Computed values

We ran HSE06 on the Fe$_{\mathrm{B}}$ defect in c-BN (remark: this method missed its lab check) and found that its highest stable charge q is 1 e and its lowest stable charge state q is -1 e.
When the Ti$_{\mathrm{i}}$ defect in t-HfO$_2$ is calculated with HSE06 (remark: a lower state may be missing; a further charge may be stable; this method missed its lab check), the highest stable charge q is 4 e and the lowest stable charge state q is 0.00 e.
When the Ni$_{\mathrm{i}}$ defect in alpha-Al$_2$O$_3$ [R$\bar{3}$c] is calculated with DD-RSH-CAM (remark: a lower state may be missing; a charge may not be stable; the carriers may be the host's own; this method missed its lab check), the highest stable charge q is 4 e.
When the Ni$_{\mathrm{i}}$ defect in zinc blende BP [F$\bar{4}$3m] is calculated with HSE06 (remark: a lower state may be missing; a further charge may be stable; this method missed its lab check), the highest stable charge q is 1 e and the lowest stable charge state q is 0.00 e.
We ran DD-RSH-CAM on the Ag$_{\mathrm{W}}$ defect in 2H-WS$_2$ (remark: a charge may not be stable) and found that its highest stable charge q is 1 e.
When Si on S's site in wurtzite CdS [P63mc] is calculated with r2SCAN+rVV10 with HSE06 band edges (remark: a further charge may be stable), the highest stable charge q is 4 e and the lowest stable charge state q is -1 e.
When the Cl$_{\mathrm{O}}$ defect in anatase TiO$_2$ is calculated with r2SCAN with HSE06 band edges (remark: a further charge may be stable; this method missed its lab check), the highest stable charge q is 1 e and the lowest stable charge state q is 0.00 e.
We ran r2SCAN with HSE06 band edges on the Au$_{\mathrm{i}}$ defect in CuAu-ordered Ga$_{0.5}$Al$_{0.5}$As [P$\bar{4}$m2] (an ordered alloy) (remark: a lower state may be missing) and found that its highest stable charge q is 1 e and its lowest stable charge state q is -1 e.
When the H$_{\mathrm{i}}$ defect in 2H-WSe$_2$ [P6$_3$/mmc] is calculated with HSE06 (remark: not checked against measurements), the highest stable charge q is 1 e and the lowest stable charge state q is 0.00 e.
We ran HSE06 on the Fe$_{\mathrm{Ti}}$ defect in cubic TiSrO$_3$ (remark: the carriers may be the host's own; a charge may not be stable; a further charge may be stable; this method missed its lab check) and found that its highest stable charge q is 2 e.
When the Si$_{\mathrm{Zn}}$ defect in zinc blende ZnTe is calculated with r2SCAN+rVV10 with HSE06 band edges, the highest stable charge q is 2 e.
We ran r2SCAN+rVV10 with HSE06 band edges on the Cu$_{\mathrm{Sb}}$ defect in rhombohedral Sb$_2$Te$_3$ (remark: a further charge may be stable; this method missed its lab check) and found that its highest stable charge q is 0.00 e and its lowest stable charge state q is -2 e.
We ran r2SCAN with HSE06 band edges on the Pt$_{\mathrm{Ga}}$ defect in GaInZnO$_4$ [R3m] and found that its highest stable charge q is 2 e and its lowest stable charge state q is -1 e.
When the N$_{\mathrm{O}}$ defect in cubic Y$_2$O$_3$ is calculated with HSE06 (remark: a further charge may be stable; not checked against measurements), the highest stable charge q is 3 e and the lowest stable charge state q is -1 e.
We ran r2SCAN+rVV10 with HSE06 band edges on the N$_{\mathrm{i}}$ defect in ordered InAs$_{0.25}$P$_{0.75}$ [P$\bar{4}$3m] (an ordered alloy) (remark: a lower state may be missing) and found that its highest stable charge q is 1 e and its lowest stable charge state q is 0.00 e.
We ran HSE06 on the N$_{\mathrm{F}}$ defect in rhombohedral YOF [R$\bar{3}$m] (remark: a further charge may be stable; the carriers may be the host's own; a charge may not be stable) and found that its highest stable charge q is 4 e.